- orthorhombic CoMnAs2 (space group #31): DFT-LDA net magnetic moment 0.29 μB per atom
- Cr3Hf2ZrN6 (space group Amm2): GGA-PBE net magnetic moment 0.67 μB per atom
- rhombohedral La2FeScO6 (space group #148): r2SCAN meta-GGA net magnetic moment 0.50 μB per atom
- tetragonal MnFeCo3Ni3 (space group #99): r²SCAN+rVV10 net magnetic moment 1.73 μB per atom
- rhombohedral CrVO3 (space group #155), -2% equibiaxial strain in (0001): GGA-PBE net magnetic moment 0.00 μB per atom
- TlVO3 (space group Pbcm): r2SCAN meta-GGA net magnetic moment 0.00 μB per atom
- rhombohedral KMnSe2 (space group #160): DFT-LDA (remark: not the ground state) net magnetic moment 0.96 μB per atom
- honeycomb Na2IrO3: optB86b-vdW net magnetic moment 0.17 μB per atom